{"compound": "La2MgMnO6", "space_group": "R-3", "system": "(11-23) surface", "method": "r2SCAN+U", "surface energy [J/m2]": 1.6}
{"compound": "monoclinic ZnFeF4", "space_group": "No. 13", "system": "temperature: 300, grain: 20", "method": "r2SCAN+U", "remark": "without scattering by spins", "maximum directional κL at room temperature from the r2SCAN+U phonon Boltzmann transport equation [W/m·K]": 2.83, "orientation-averaged κph at room temperature with all elements monoisotopic (Boltzmann transport, r2SCAN with a Hubbard U correction) [W/m·K]": 2.70, "BTE-calculated LTC along the a axis at room temperature using r2SCAN+U [W/m·K]": 2.80, "lattice contribution to the thermal conductivity along b at room temperature (Peierls–Boltzmann equation, r2SCAN with a Hubbard U correction) [W/m·K]": 2.73, "lattice thermal conductivity along the c axis at room temperature (BTE, r2SCAN+U) [W/m·K]": 2.56}